DFT results

formula, case, method, remark, result
amorphous SiO2 with an OH coverage of 4.1 nm⁻², "etch step (*O)SiF3 + HF(g) → *OH + SiF4(g) (HF breaking the last Si-O back bond, with a neighbouring group of the surface as the proton's relay; once the site has reacted with 1 HF), 1.45 nm² cell, Si site starting with 1.56, 1.57 and 1.57 Å bonds to F and one 1.59 Å bond to O", r²SCAN+rVV10, "not checked against measurements; one patch of a glass that a learned potential made; one site of one small amorphous model; the surface is metastable, as it has a lower form", "pre-reaction adsorption energy, negative for a bound state -0.77 eV; reaction energy ΔE = E(separated products) − E(separated reactants) 0.01 eV; E_rxn at the best site found, isolated reactants to isolated products -0.16 eV; reaction energy before product desorption, relative to the separated reactants -0.36 eV"
"clean Si(001)-2×1, calculated in a cell of four dimers", "reaction SiH3CH3(g) → SiH2CH3* + H* (dissociative adsorption) at the two atoms of one dimer (bare Si and bare Si), 1.18 nm² cell", HSE06-D3(BJ)//r²SCAN+rVV10, not checked against measurements, "adsorption energy prior to reaction, negative for binding -0.73 eV; product energy referenced to the separated reactants -2.43 eV"